| Crystal | Space group | Method | V/N [A^3/atom] |
|---|---|---|---|
| Sc₄Ge₂N | #139 | r2SCAN+D3(BJ) | 18.0 |